Computed values

one Zr adatom at the A step of Al(111), the step with a square microfacet by transition-state theory on PBEsol with r2SCAN+rVV10's prefactor (remark: the same calculation in r2SCAN+rVV10 missed its lab check on barriers; the adatom is metastable, as it's lower once it enters or rearranges the surface) => rate constant k(25 °C) per path for terrace hops 5.4e+09 s⁻¹, rate constant k(100 °C) per path for terrace hops 1.8e+10 s⁻¹, rate constant k(250 °C) per path for terrace hops 6.9e+10 s⁻¹
single Cu atom adsorbed at the B step edge (triangular microfacet) of Pd(111) by transition-state theory on PBEsol (remark: the same calculation in r2SCAN+rVV10 missed its lab check on barriers; the program warned about an electronic state; only a scale, as the barrier is under 3 kT) => rate constant k(250 °C) per path for terrace hops 1.7e+11 s⁻¹, rate constant k(400 °C) per path for terrace hops 3e+11 s⁻¹
single Au atom adsorbed at the B step edge (triangular microfacet) of Hf(0001) by transition-state theory on PBEsol (remark: the same calculation in r2SCAN+rVV10 missed its lab check on barriers) => rate constant k(25 °C) per path for terrace hops 7.4e+08 s⁻¹, rate constant k(100 °C) per path for terrace hops 3.3e+09 s⁻¹, rate constant k(250 °C) per path for terrace hops 1.9e+10 s⁻¹, rate constant k(400 °C) per path for terrace hops 4.8e+10 s⁻¹